DFT results

rev-vdW-DF2 gives Ir2SbAsTe2 (Pm) an electronic density of states near the Fermi level (within about 0.4 eV) of 0.114 states/eV per atom. DFT-HSE06 gives InGaY4N6 (Cm) (remark: doubtful: it includes the strain energy of another functional's geometry) a ΔEf of -1.1 eV/atom. mBJ predicts that ZnSnO3 (Amm2) (remark: doubtful) has an orientationally averaged effective hole mass (harmonic average) of 1.980 mₑ. DFT-r2SCAN gives NaS₂F₂ (C2/m) an electronic density of states near the Fermi level (within about 0.2 eV) of 0.079 states/eV per atom. DFT-r2SCAN gives Ba₂SbNbO₆ (C2/m) a ΔEf of -2.7 eV/atom. DFT-PBEsol gives OsScNaH₆ (F-43m) (under an applied pressure of 8 GPa) (remark: without LO-TO splitting) an ω_max(Γ) of 2024 cm^-1. SCAN gives PtAuNi2Si2 (P3m1) a mean atomic volume of 14 Å³ per atom. DFT-HSE06 gives La2NiZn (Amm2) (at 4.5 GPa) (remark: without LO-TO splitting) an ω_max(Γ) of 195 cm^-1.